Calculated properties

According to DFT (r2SCAN), the (103) surface of PbYO (P4/nmm) has a surface energy γ of 0.88 J/m2. According to a learned potential, on a structure that the potential relaxed and DFT didn't, Ca3LaC6 (No. 156) has an equilibrium volume V0 from ML force field relaxation only (no DFT relaxation) of 22.11 Å^3/atom, a MLIP formation energy (MLIP-relaxed structure, no DFT relaxation) of -0.030 eV per atom and a ML-potential decomposition energy (negative if stable, structure relaxed by the potential and not by DFT) of 223 meV per atom.